Task: estimate the r²SCAN+rVV10 result for Cs₂PtCl₆(111) grown on hexagonal BN(0001).
Answer: work of separation (WoS) 0.277 J/m2, minimum distance across the interface d_min 3.29 angstrom and interfacial dipole shift 0.0751 eV

Q: What does r²SCAN+rVV10 with HSE06 band edges give for the K(100)/LiBr(100) interface (remark: this method failed a lab check: a barrier's change between two metals on one substrate)?
A: The Ec − EF at the interface is 0.823 eV and the EF − Ev at the interface is 5.31 eV.

Task: estimate the HSE06 with r²SCAN's spin-orbit shift result for a bilayer with Mo₀.₅W₀.₅S₂ on top of PtTeS.
Answer: calculated bandgap of PtTeS 1.23 eV and calculated bandgap of Mo₀.₅W₀.₅S₂ 2.05 eV

Task: estimate the r²SCAN+rVV10 result for Hf₂Ti₂N₃ [C2/m].
Answer: Wad on Cu(111) (r²SCAN+rVV10) 2.46 J/m2, interface energy with Cu(111) (r2SCAN+rVV10) 1.38 J/m2 and wetting ratio with the copper (111) surface calculated using r2SCAN with the rVV10 van der Waals correction 0.66

Q: What does r²SCAN+rVV10 give for Zr₂InN(0001) grown on Cu(110), coincidence cell 3?
A: The work of separation (WoS) is 3.79 J/m2, the minimum distance across the interface d_min is 2.49 angstrom and the contact potential difference (CPD) is 0.0372 eV.

Q: What does r²SCAN+rVV10 give for Pb₂ZrTiO₆(110) [perovskite (100)] grown on ZrOS(100)?
A: The work of separation (WoS) is 2.31 J/m2, the minimum distance across the interface d_min is 2.05 angstrom and the interfacial dipole shift is -0.771 eV.

Task: estimate the r²SCAN+rVV10 result for Co₃O₄(110) grown on Ga₂AsP(100) [zincblende (110)].
Answer: work of separation (WoS) 1.58 J/m2, minimum distance across the interface d_min 1.91 angstrom and interfacial dipole shift -0.0401 eV

Task: estimate the HSE06 with spin–orbit coupling result for the interface of Si with Si₀.₁₅₆₂₅Ge₀.₇₅Sn₀.₀₉₃₇₅ grown on Si₀.₇₅Ge₀.₂₅(001).
Answer: electron barrier from Si into Si₀.₁₅₆₂₅Ge₀.₇₅Sn₀.₀₉₃₇₅ 0.389 eV, hole barrier from Si into Si₀.₁₅₆₂₅Ge₀.₇₅Sn₀.₀₉₃₇₅ -0.994 eV, calculated bandgap of Si 0.961 eV and calculated bandgap of Si₀.₁₅₆₂₅Ge₀.₇₅Sn₀.₀₉₃₇₅ 0.357 eV

Task: estimate the r²SCAN+rVV10 result for hexagonal pentatitanium trisilicide (partner: Cu(001)).
Answer: Wad on Cu(001) (r²SCAN+rVV10) 3.78 J/m2 and wetting ratio with the copper (001) surface calculated using r2SCAN with the rVV10 van der Waals correction 0.924

Task: estimate the r²SCAN+rVV10 result for Fd-3m Si(111) on R-3m Bi2Te2S(0001).
Answer: work of separation (WoS) 0.402 J/m2, minimum distance across the interface d_min 2.65 angstrom and interfacial dipole shift 0.264 eV

Task: estimate the r²SCAN+rVV10 result for MoP(101̄0) grown on Sc₅Ge₃(101̄0).
Answer: work of separation (WoS) 3.35 J/m2, minimum distance across the interface d_min 2.53 angstrom and contact potential difference (CPD) 2.25 eV

Task: estimate the r²SCAN+rVV10 result for GeS on MoTeS.
Answer: interlayer binding energy 19.2 meV/Å², d_interlayer 3.20 angstrom and dipole-induced potential step at the interface -0.128 eV